Task: estimate the HSE06 result for W incorporated on the Zr sublattice in baddeleyite (ZrO2) (charge -1, spin 3/2, about C1 symmetry, nucleus: W with 6 O at 2.03 to 2.23 Å, part of the defect and with the most spin) (remark: transition-metal guests' couplings missed their lab check; much of the isotropic part may be the PAW potential's error; the PAW potential made test molecules' isotropic parts too large; the orbital term is left out, and may be large; the isotropic part lacks core polarization; in a test radical the isotropic part was over 25% off the all-electron value).
Answer: A_iso(¹⁸³W) -166 MHz

Task: estimate the rev-vdW-DF2 with spin-orbit coupling result for a bilayer of HfSSe (S-Hf-Se from the bottom) on GaSe in AbbA CaB stacking (sites lettered from the bottom, anions in capitals, strained to a common lattice) (remark: not checked against measurements).
Answer: E_v(Γ) vs. top-surface vacuum level -5.910 eV, layer-projected weight of the valence band maximum (VBM) on layer 1 from the bottom 2 %, layer-projected weight of the valence band maximum (VBM) on layer 2 from the bottom 98 %, CB edge position (M point) vs. top vacuum level -5.192 eV, layer-resolved CBM weight (layer 1, numbered bottom to top) 1 % and layer-resolved CBM weight (layer 2, numbered bottom to top) 99 %

Q: What does HSE06 give for a near-interface H-decorated C_Si defect in the polar-face SiO2/4H-SiC stack (1.4 Å deep in 4H-SiC, interface 2, C-face (000-1) 4H-SiC/SiO2) (remark: one site in one model; not checked against measurements)?
A: The energy of the passivation reaction with atoms taken from or returned to H2 molecules, for a Fermi level in the middle of the 4H-SiC band gap (negative when exothermic) is 0.51 eV.

Q: What does LAK on r2SCAN geometries give for a Zn atom (with a share of the trapped electrons; neighbours O at 1.95, 1.98 and 2.06 Å; nearest metal Ga at 2.31 Å; 2.45 Å from the defect) at interstitial H (charge -1; as a hydroxyl; nearest metals Zn at 2.2 Å, Zn at 2.5 Å, Ga at 2.5 Å, Ga at 2.7 Å and Ga at 2.7 Å) in amorphous Ga-Zn oxide (Ga:Zn = 2:1) (remark: such values missed their lab check; a learned potential made the glass; the structure isn't a minimum in HSE06; metals trap two of the electrons; includes a lasting rearrangement of the glass; the sign means little, as η is near 1)?
A: The ⁶⁷Zn quadrupole coupling constant (C_Q) is -20.5 MHz and the η_Q is 0.97.

Q: What does HISS give for Ti incorporated on the Hf sublattice in ordered Hf0.5Zr0.5O2 (space group Pc, No. 7) (total magnetic moment 2 μB for q = +2 and 1 μB for q = +1) (remark: the same atoms are lower as another defect; the host also self-traps holes; such barriers missed their lab check, and real ones can be far lower)?
A: The classical hole-capture energy barrier from the crossing of the configuration-coordinate curves, initial charge +1 is 0.05 eV and the Marcus barrier for hole capture in charge state +1 is 0.05 eV.

Q: What does HSE06 on r2SCAN geometries give for an In atom (bonded to 5 O; 2.76 Å from the defect) at an O vacancy holding two H (charge +2; as one H on metal and a hydroxyl; the missing O was bonded to 1 In and 2 Zn; nearest metals Zn at 1.9 Å, Zn at 2.0 Å, In at 2.2 Å, Zn at 2.7 Å and Zn at 3.1 Å) in amorphous 5:1:6 indium-gallium-zinc oxide (remark: such values missed their lab check, which had only other elements; a learned potential made the glass)?
A: The QCC C_Q for In-115 is -183 MHz.

Q: What does rev-vdW-DF2 give for the band of the antisymmetric Si-C stretch of CH3 bonded to Ru and Si (one mode per cell) at the reacting site before the step SiMe3* → SiMe2* + Me* (earlier: SiMe3(NMe2) dissociates at its bond to NMe2) on bare Ru(0001) (1.0 nm² cell) (remark: not checked against measurements)?
A: The I_IR per cell (E ⊥ surface) is 0.0 km/mol.

Q: What does rev-vdW-DF2 give for N2* ⟶ 2 N* on Ni2Al3(10-11) with Al termination (remark: this method missed its lab check)?
A: The E_TS − E_IS, with the adsorbed reactant as initial state is 1.11 eV and the apparent activation energy relative to the gas-phase reactant is -0.13 eV.

Q: What does r2SCAN ΔSCF give for a Ga atom (with a share of the trapped electrons; neighbours O at 1.83, 1.89 and 1.90 Å; nearest metal Zn at 2.58 Å; 1.59 Å from the defect) at an O vacancy (charge 0; the missing O was bonded to 1 Ga and 2 Zn; nearest metals Zn at 1.3 Å, Ga at 1.6 Å, Zn at 1.7 Å, Zn at 3.4 Å and Ga at 3.5 Å) in amorphous GaZnO_x (Ga/Zn = 1/2) (remark: not checked against measurements; a learned potential made the glass)?
A: The Ga 2p core-level shift (CLS) from the mean Ga binding energy in the pristine film is -0.48 eV.

Task: estimate the DD-PBE0 on HSE06 geometries result for a Pt substitutional in diamond (C) (charge +1, spin 1/2, about C3v symmetry, nucleus: C with 4 C at 1.52 to 1.55 Å, 5.45 Å from the atom with the most spin, mean of 3 alike).
Answer: A_iso(¹³C) 10.8 MHz, ¹³C anisotropic hyperfine parameter b (A∥ = a + 2b) 1.36 MHz and Voronoi spin population of the atom 0.010 electrons

Task: estimate the HSE06 result for Sc on Ti's site in anatase TiO2 (space group I41/amd) (charge 0, spin 1/2, about C2v symmetry, nucleus: O with 2 Ti at 2.09 Å and 1 Sc at 2.24 Å, with the most spin) (remark: a lower, rearranged state exists).
Answer: oxygen-17 hyperfine interaction tensor eigenvalue closest to zero 79.4 MHz, ¹⁷O HFC principal value A_ii (second largest in magnitude) 81.0 MHz, ¹⁷O principal hyperfine coupling constant (largest in magnitude) -307 MHz and core-polarisation term of the isotropic ¹⁷O HFCC 111 MHz

Task: estimate the HSE06 on r2SCAN geometries result for a Zn atom (bonded to 4 O; 2.88 Å from the defect) at an O vacancy holding two H (charge 0; as two H on metals; the missing O was bonded to 1 In and 3 Zn; nearest metals Zn at 1.9 Å, Zn at 2.0 Å, In at 2.1 Å, Zn at 2.7 Å and Zn at 2.9 Å) in amorphous InZnO_x (In/Zn = 1/2) (remark: such values missed their lab check; a learned potential made the glass).
Answer: ⁶⁷Zn quadrupole coupling constant (C_Q) 45.5 MHz

Q: What does DD-PBE0 on HSE06 geometries give for the complex formed by Zn incorporated on the Al sublattice and Hf incorporated on the Al sublattice in corundum (Al2O3) (charge -1, spin 1/2, about C1 symmetry, nucleus: Hf with 6 O at 1.96 to 2.20 Å, part of the defect and with the most spin) (remark: hardly checked against measurements for such a metal; the orbital term is left out, and may be large; the isotropic part lacks core polarization)?
A: The ¹⁷⁷Hf isotropic hyperfine parameter a_iso is -103 MHz and the ¹⁷⁷Hf anisotropic hyperfine parameter b (A∥ = a + 2b) is -19.9 MHz.

Task: estimate the ωB97M-V//ωB97X-D3(BJ) result for the gas-phase dissociation BMe2(dmae) → BMe(dmae) + CH3 (dmae: 2-dimethylaminoethoxo) (remark: not checked against measurements).
Answer: bond cleavage energy at 0 K 4.21 eV

Q: What does r2SCAN give for interstitial H in amorphous In2O3 (in cells of 150 atoms) (two H–In bonds (1.80 Å, 2.20 Å), first O neighbour of H at 2.61 Å, defect in the -1 charge state) (remark: a learned potential made the glass; this method's wavenumbers just missed their lab check)?
A: The maximum harmonic vibrational wavenumber of H is 1488 cm-1 and the Bader charge of H is -0.42 e.

Q: What does HSE06 give for N_O with added H near the a-HfO2/a-In3GaZn2O8 interface (0.5 Å deep in a-In3GaZn2O8, measured from interface 1) (remark: one site in one model; includes a wider rearrangement of the stack; the passivant doesn't stay bonded at the defect; not checked against measurements)?
A: The DFT reaction energy of passivation against H2 molecules, E_F at mid-gap in amorphous In3GaZn2O8 (negative values exothermic) is -1.17 eV.

Q: What does PBEsol (partly with r2SCAN force constants) + T-matrix give for Fe incorporated on the In sublattice in zincblende InP (neutral charge state, spin magnetic moment 5 μ_B) (remark: not checked against measurements; leaves out scattering by the defect's spin or reorientation)?
A: The lowest resonant phonon-scattering frequency, sharp or broad, from the scattering phase shifts is 2.8 THz.

Q: What does DD-r2SCAN give for Mg on Hf's site next to Ti on Hf's site in monoclinic HfO2 (space group P21/c) (net spin 0 μB at charge 0 and 1 μB at charge -1, in a metastable form at charge -1) (remark: one charge is never the lowest (negative U); such values missed their lab check)?
A: The ΔE_rel at q = 0, initial geometry q = -1 is 1.14 eV, the Huang–Rhys factor in charge state 0, starting from the geometry of charge state -1 is 20, the energy of the effective phonon mode at charge 0, 1D configuration coordinate for the 0/-1 transition is 51 meV, the ΔE_rel at q = -1, initial geometry q = 0 is 1.18 eV, the Huang–Rhys factor in charge state -1, starting from the geometry of charge state 0 is 22 and the energy of the effective phonon mode at charge -1, 1D configuration coordinate for the 0/-1 transition is 50 meV.

Task: estimate the r2SCAN result for W at the Ir(111)/TaN(0001) coincidence interface with Ta-terminated WC-type TaN (solute coverage 1 atom per 1.02 nm², 16:13 coincidence cell, 13.9° rotation, TaN strained 2.7% and 2.7%) (remark: not checked against measurements; an idealized interface, with no sites tried inside the TaN).
Answer: segregation energy at the most stable site, relative to a substitutional site in bulk Ir (negative = favorable segregation) 0.16 eV

Q: What does PBEsol give for polar orthorhombic (Pca21) HfO2 with Ca on 3.12% of the cation sites and Mo on 3.12% of the cation sites (stress-free, one Hf30CaMoO64 SQS, homogeneous ferroelectric reversal along the tetragonal-mediated path) (remark: not checked against measurements)?
A: The activation barrier for ferroelectric switching is 57.9 meV per formula unit, the energy of the switched state relative to the initial state, with the dopant sites unchanged is -3.5 meV per formula unit and the P_sp (half the switching charge along c) is 53.7 μC/cm2.

Task: estimate the PBEsol result for the band of the antisymmetric Ga-N stretch of NH bonded to three Ga (mixed with the Ga-O stretch of OH bonded to Ga; 11 modes per cell) on GaN(10-10) with all Ga on-top sites singly occupied by OH and all N on-top sites by H (simulation cell of 1.0 nm²) (remark: less sure, as it couples to atoms that were held).
Answer: intensity-weighted band centre (harmonic) 575 cm-1

Task: estimate the r2SCAN result for a Zn atom (bonded to 4 O; 3.92 Å from the defect) at an O vacancy (charge 0; the missing O was bonded to 2 Ga and 1 Zn; nearest metals Ga at 1.7 Å, Zn at 1.9 Å, Ga at 2.9 Å, Ga at 3.0 Å and Ga at 3.6 Å) in amorphous Ga-Zn oxide (Ga:Zn = 1:1) (remark: not checked against measurements; a learned potential made the glass; includes a lasting rearrangement of the glass; with the core hole its sign may differ).
Answer: initial-state Zn 1s core-level binding energy shift relative to the Zn average in the defect-free film 0.12 eV and initial-state Zn 1s core-level binding energy shift relative to the same atom in the defect-free structure 0.35 eV

Q: What does HISS give for W_Zn with added H near the a-HfO2/a-InGaZn4O7 interface (2.7 Å deep in a-InGaZn4O7, measured from interface 1) (remark: one site in one model; includes a wider rearrangement of the stack; not checked against measurements)?
A: The energy gain on capture of a free H atom (positive if bound), Fermi level at the a-InGaZn4O7 conduction band minimum is 3.28 eV.

Q: What does G0W0@ωB97X-D3(BJ)//ωB97X-D3(BJ) give for gaseous AsHPh (name: hydrido(phenyl)arsenic) (remark: not checked against measurements)?
A: The binding energy of occupied level 19 counted down from the HOMO, degenerate levels counted once is 26.5 eV.

Task: estimate the rev-vdW-DF2//r2SCAN+rVV10 result for the reaction Cl(g) → Cl(surface) on initially bare Pd(111), after adsorbing 5.1 Cl per nm² (0.79 nm² cell) (remark: r2SCAN+rVV10 missed its lab check; its electronic state is in doubt; r2SCAN+rVV10's magnetism here may be an artefact).
Answer: mean energy of reaction for building up this coverage from zero -3.20 eV

Q: What does CCSD(T)//ωB97X-D3(BJ) give for ion-pair production in the gas phase (e + TaCl3Br2 → TaCl3Br⁺ + Br⁻ + e) (remark: not checked against measurements)?
A: The thermochemical threshold at 0 K is 6.70 eV.

Q: What does HSE06 give for an O vacancy in the near-interface region of SiO2 on polar-face Al0.25Ga0.75N (1.1 Å into the amorphous SiO2 from interface 2, the N face, (000-1), of Al0.25Ga0.75N against SiO2, total charge 0, reaction: Si-Si + a free H atom → Si• + H-Si, or a bridge of H) (remark: one path at one site in one model; not checked against measurements)?
A: The E_IS relative to neutral site + free H atom is 0.01 eV, the transition-state energy referenced to the bare neutral site and an isolated H atom is 0.64 eV and the final-state energy referenced to the neutral site and a free hydrogen atom is -1.06 eV.

Task: estimate the r2SCAN+rVV10//rev-vdW-DF2 result for the reaction SiBr2I* → SiBr2* + I* on Sc/Si-terminated ScSi(010) (axes c < a < b) (remark: not checked against measurements).
Answer: surface reaction energy ΔE, each adsorbate in its own cell -1.40 eV

Q: What does HSE06 on r2SCAN geometries give for a Zn atom (neighbours O at 2.05, 2.06, 2.07, 2.08 and 2.17 Å; nearest metal Ga at 2.82 Å; 3.05 Å from the defect) at an O vacancy with one H 3.6 Å away (charge 0; as H on metal; the missing O was bonded to 1 In, 2 Ga and 1 Zn; the metals nearest to the vacant site are Ga at 1.8 Å, Zn at 2.7 Å, Ga at 3.0 Å, Ga at 3.4 Å and Ga at 3.7 Å) in low-density amorphous structure of InGaZnO4 at 4.75 grams per cubic centimetre (remark: a learned potential made the glass; this form is never the stable one in HSE06)?
A: The atomic s spin population ρ_s in the PAW sphere is 0.002 electrons, the α minus β p-electron population in the atom's PAW sphere is 0.001 electrons and the net spin of d character in the atom's projector augmented-wave sphere is 0.001 electrons.

Task: estimate the RPBE//rev-vdW-DF2 result for the decomposition of SiH2I2* to SiHI2* + H* over silicon-terminated Mo3Si(110) with preadsorbed iodine (5.9 atoms/nm²) (A = 1.35 nm²) (remark: the layer rearranges into a higher form than its reference, and a lower one may exist; it binds differently on the clean surface).
Answer: change in apparent activation energy relative to the clean surface, both measured from the gas phase 3.10 eV

Q: What does HSE06 ΔSCF on r2SCAN geometries give for an O atom (neighbours Ga at 1.82 Å (which has 4 O), In at 2.10 Å (4 O), In at 2.14 Å (5 O); 2.39 Å from the defect) at an O vacancy (charge 0; the missing O was bonded to 2 In and 1 Ga; nearest metals Ga at 1.6 Å, In at 1.8 Å, In at 2.5 Å, In at 3.3 Å and In at 3.5 Å) in amorphous 4:1:1 indium-gallium-zinc oxide (remark: not checked against measurements; a learned potential made the glass)?
A: The O 1s core-level shift (CLS) from the mean O binding energy in the pristine film is 0.31 eV.

Q: What does PBEsol give for Hf at a Σ = 5 (001) twist boundary in fcc Cu (one impurity atom per 0.64 nm²) (remark: the same calculation in r2SCAN missed its lab check; may depend strongly on the coverage)?
A: The segregation energy at the most stable site, relative to a substitutional site in bulk Cu (negative = favorable segregation) is -0.71 eV.